First-principles data

SnAlAu₂Ba (space group P4/nmm, No. 129) was studied in MACE-MPA-0 (machine-learned potential), where its atomic volume equals 25.3 Å^3/atom.

Substitutional S on the O site (S_O) (next to 1 Mn) in MnRuSr₄O₈ (space group Cmmm, No. 65) (1-in-16 replacement) was studied in PBEsol+DMFT (remark: not the ground state), where its largest paramagnetic-state d-shell local moment at long times equals 2.983 μB and its maximum instantaneous local moment of a d shell equals 3.188 μB.

A (001) film of Cu2Al (about 11 Å thick, with In for the outermost Al) was studied in r2SCAN, where its average DOS within approximately ±0.2 eV of the Fermi level equals 0.345 states/eV per atom.

Within MACE-MPA-0 (machine-learned potential), AlAgY (space group P-6m2, No. 187) is found to have an elastic modulus C44 of 40.91 GPa, a Voigt-Reuss-Hill Poisson ratio ν_VRH of 0.259, a longitudinal sound speed in the polycrystalline material of 4.518 km/s, a transverse wave speed c_T in a polycrystalline solid of 2.575 km/s and a θ_D from the mean sound velocity of 304.3 K.